We ran r2SCAN on VPd2Cu2 (C2/m, #12) and found that its compression modulus is 166 GPa.